Cu(111) surface, no adsorbates or surface termination groups, reaction BCl3 → BCl2* + Cl* (dissociative adsorption), 0.88 nm² surface cell by transition-state theory on r²SCAN+rVV10 (remark: this method missed its lab check on barriers) → log10 of the surface reaction rate constant in s⁻¹, starting from the adsorbed state, at 100 °C 11.0, log10 of the surface reaction rate constant in s⁻¹, starting from the adsorbed state, at 200 °C 11.4, log10 of the surface reaction rate constant in s⁻¹, starting from the adsorbed state, at 300 °C 11.7, log10 of the surface reaction rate constant in s⁻¹, starting from the adsorbed state, at 400 °C 11.9
amorphous HfO₂ film on amorphous SiO₂, O atom (bonded to 2 Si at 1.63 Å with an angle of 129°; 6.0 Å into the amorphous SiO2 from the interface) in a stack by PBEsol ΔSCF on HSE06 geometries (remark: atoms' shifts narrowly missed their lab check; one small model of the interface; includes this model's interface dipole) → O 1s XPS peak shift towards higher binding energy from the average position inside the amorphous HfO₂ 1.60 eV, initial-state contribution to the O 1s core-level shift relative to the mean line inside the amorphous HfO₂ 0.07 eV, screening contribution to the O 1s binding energy shift relative to the average in the amorphous HfO₂ interior 1.53 eV
CaF₂ (111) surface, reaction Ca* + 2 F* + SiBr4(g) → Ca vacancy + CaFBr(g) + SiFBr3(g) at a top Ca atom (originally bonded to 7 F), 1.52 nm² surface cell by RPBE//r²SCAN+rVV10 (remark: r2SCAN+rVV10 missed its lab check on which materials etch) → overall reaction energy per atom removed 3.98 eV
hydroxylated (101) surface of α-cristobalite SiO₂, 4.9 OH nm⁻², all single silanols, reaction O-TaCl4* + SiH4 → O-TaHCl3* + SiH3Cl (ligand swap with a co-reactant; following O-H* + TaCl5 → O-TaCl4* + HCl; the grafted Ta is bonded to one O and one OH of the surface), 1.63 nm² surface cell by r²SCAN+rVV10 (remark: not checked against measurements) → E_ads before reaction (negative = bound) -0.27 eV, E(separated products) − E(separated reactants) 0.65 eV, ΔE_rxn from the separated reactants to the separated products, at the most favourable site found 0.50 eV, ΔE_rxn from the separated reactants to the adsorbed products, prior to desorption 0.29 eV, desorption energy of the gaseous product 0.36 eV
AlN(10-10), with one F on each top Al and one H on each top N by HSE06 ΔSCF on r²SCAN+rVV10 geometries (remark: its lab check passed, but had no case like this; its calibration, in a metal, may not carry over) → Al 2p3/2 core-electron binding energy (CEBE) in the slab interior at ~6 Å depth, referred to vacuum and anchored to one measured line 80.03 eV
TiN (space group Fm-3m), interstitial Co by r²SCAN → q_Bader(Co) 0.32 e, atomic magnetic moment of cobalt 0.0 Bohr magnetons, Ω_rel 15.3 Å³, closest Co-N contact 1.92 angstrom, closest Co-Ti contact 2.14 angstrom
α-TeO₂, C interstitial (Cᵢ) by r²SCAN (remark: this charge state isn't settled) → distance between C and its nearest neighbor O in the +4 charge state 1.27 angstrom, distance between C and its nearest neighbor O in the +2 charge state 1.27 angstrom, distance between C and its nearest neighbor O in the 0 charge state 1.19 angstrom, distance between C and its nearest neighbor O in the -1 charge state 1.25 angstrom, distance between C and its nearest neighbor O in the -2 charge state 1.36 angstrom
a-InGaZnO₄ obtained at a quenching rate of 3 K ps⁻¹, Ga atom (bonded to 4 O; 3.99 Å from the defect) at an O vacancy (charge 0; the missing O was bonded to 1 Ga and 2 Zn; nearest metals Zn at 1.5 Å, Ga at 1.7 Å, Zn at 1.9 Å, Zn at 3.2 Å and Zn at 3.5 Å) by HSE06 on r²SCAN geometries (remark: such values missed their lab check; a learned potential made the glass; the sign means little, as η is near 1) → C_Q(⁷¹Ga) 17.9 MHz
dissociation of gaseous Zn(NH₂)₂ into Zn(NH₂) and NH₂ by r²SCAN-D4//ωB97X-D3(BJ) (remark: not checked against measurements) → bond strength (BDE, 0 K) 3.44 eV
tetragonal (P4mm) PbTiO₃(001) sandwiched between short-circuited V(001) electrodes, 17 cation planes thick, ending in PbO, bcc V strained to fit the film, abrupt single-domain model, planes counted from the interface that the polarization points away from by r²SCAN+rVV10 (remark: not checked against measurements; the electrode is strained by up to 7.9%) → LDOS at E_F (cation plane 7) 0.00035 per eV per cation, LDOS at E_F (cation plane 8) 0.028 per eV per cation, LDOS at E_F (cation plane 9) 0.00026 per eV per cation, LDOS at E_F (cation plane 10) 0.023 per eV per cation, LDOS at E_F (cation plane 11) 0.00022 per eV per cation, LDOS at E_F (cation plane 12) 0.016 per eV per cation
bare (110) face of tungsten, reaction HfCp(NMe2)3 → C11H22HfN3* + H* (by C-H scission; HfCp(NMe2)3 = (cyclopentadienyl)tris(dimethylamido)hafnium) at a full inhibitor layer of isopropanol (bound by iPrOH → C3H7O* + ½ H2; 4.0 per nm²), 1.48 nm² supercell by r²SCAN+rVV10 (remark: not checked against measurements; the top may be a constrained point on the way into the layer) → apparent activation energy relative to the separated reactants 0.98 eV, barrier height measured from the adsorbed state 1.77 eV, increase in TS energy caused by the inhibitor, relative to the uninhibited surface, each at its best site 4.19 eV
adsorbed CH₂C(CH)CH₂ on Si-terminated tetragonal WSi₂(112) by optB88-vdW//rev-vdW-DF2 (remark: the same calculation in rev-vdW-DF2 missed its lab check) → energy of formation from CH₄(g) and H₂(g) 3.30 eV